Simulation summary

According to PBEsol, AgInSe2 [P42/m, no. 84] (remark: doubtful: it relaxed to a cell whose proportions differ from the given one's by over 8%) has an ε_s of 7. In the lab, AgInSe2 (chalcopyrite, I-42d) shows a static permittivity of 10.73 (along c).
At the PBEsol level, H6MgSn [P312, no. 149] (remark: doubtful) shows an ε_s of 15.
At the r²SCAN level, O19Ta7Y [P-6c2, no. 188] (+1.5% biaxial strain in the (0001) plane) shows an ε_s of 46.
At the PBEsol level, HgNaTe [C2/m, no. 12] (remark: doubtful) shows an ε_s of 15.
According to r²SCAN, ordered InP0.75As0.25 [R3m, no. 160] (remark: doubtful) has an ε_s of 13.
According to PBEsol, rutile-type O2Zr has an ε_s of 35. Experiment gives O2Zr (phase not stated) a static permittivity of 25.
At the PBEsol level, CsH3Sr [Pm-3m, no. 221] (-1% uniaxial strain along [001]) shows an ε_s of 19.
At the PBEsol level, MgS2 [Pa-3] shows an ε_s of 9.
According to r²SCAN, BaMg2O7Si2 [C2/c, no. 15] has an ε_s of 9.
At the PBEsol level, B4P3As [R3m] shows an ε_s of 10.
At the PBEsol level, Li2HgSiS3Se [Cm] shows an ε_s of 11.
According to LDA, Cl2I2K2Mg [I4/mmm, no. 139] has an ε_s of 7.
According to PBEsol, La6UO12 [R-3] (+0.5% biaxial strain in the (0001) plane) has an ε_s of 18.
At the PBEsol level, Cs2SeI6 [Fm-3m] (remark: doubtful) shows an ε_s of 12.
At the PBEsol level, BrCsF2 [R-3m, no. 166] shows an ε_s of 6.